Calculated properties

| crystal | symmetry | system | method | remark | result |
|---|---|---|---|---|---|
| Si2H6 adsorbed on bare Si0.5Ge0.5(100), with buckled dimers (p(2×2)) | - | coverage 0.82 per nm², intact | RPBE-D3//r2SCAN+rVV10 | the same calculation in r2SCAN+rVV10 missed its lab check; one random arrangement of the alloy; at best metastable, as a reacted form is lower in r2SCAN+rVV10 | adsorbate binding energy E_b (more negative = stronger binding) -0.42 eV |
| 2×1-reconstructed silicon (001) surface passivated with hydrogen | - | reaction GeCl2(g) + H* → GeHCl2* (insertion in a surface bond) at a surface Si atom, 2.36 nm² cell | r2SCAN+rVV10 | not checked against measurements | E_ads before reaction (negative = bound) -0.60 eV; relative energy of the product (non-interacting reactants taken as zero) -1.02 eV |
| orthorhombic Hf₅Pd₉P₇ | #38 | r2SCAN structure, axes a < c < b | HSE06 | - | ρ₀λ product along a (constant mean free path approximation) 37.6 ×10⁻¹⁶ Ω m²; ρλ along the b axis at constant λ 93.3 ×10⁻¹⁶ Ω m²; ρλ along the c axis at constant λ 47.3 ×10⁻¹⁶ Ω m²; ρ_0λ from the directionally averaged conductivity in the constant-mean-free-path approximation 51.4 ×10⁻¹⁶ Ω m² |
| N2 adsorbed on Si-terminated PtSi(011) (axes b < a < c) | - | - | r2SCAN+rVV10//rev-vdW-DF2 | the same calculation in rev-vdW-DF2 missed its lab check | adsorption energy ΔE_ads (exothermic negative) -0.12 eV; formation energy ΔE_f with respect to gaseous NH₃ and H₂ 1.87 eV |
| rutile (titanium dioxide) | - | Ga-on-Ti substitution (Ga(Ti)), charge +1, spin 1, about Cs symmetry, nucleus: Ga with 6 O at 1.93 to 2.02 Å, part of the defect, 2.02 Å from the atom with the most spin | HSE06 | the isotropic part lacks core polarization | Fermi contact term for ⁶⁹Ga -59.2 MHz; anisotropic part (A∥ − a_iso)/2 of the ⁶⁹Ga hyperfine interaction -0.27 MHz |
| rock-salt phase of BaO | - | stress-free, space group Fm-3m | r2SCAN+rVV10 | not checked against measurements | average Ba bond length 2.761 Å; effective coordination number (ECN) of barium 6 |
| N2 adsorbed on bare C54-TiSi2(001) | - | coverage 0.64 per nm², intact | r2SCAN+rVV10 | the thin slab distorts; the surface is metastable, as it has a lower form; a bond of the surface opens | shortest bond from adsorbate N to surface Ti 2.04 Å; shortest bond from adsorbate N to surface Si 1.76 Å; maximum change in N–N bond length upon adsorption 0.320 Å |
| In-substituted ZnO (P63mc, Zn-site dopant fraction 6.25%, dopant concentration 2.6×10²¹ cm⁻³) | - | periodic array of neutral dopants, at the undoped r2SCAN lattice, no spin-orbit coupling | LAK on r2SCAN geometries | not checked against measurements | valence band edge shift due to doping (lowest split component) -0.561 eV; spectral weight carried by the lowest component of the split valence band maximum 8 %; ΔE on doping of the 2nd-lowest split VBM level -0.017 eV; share of the valence-band-edge spectral weight in the second-lowest split level 85 % |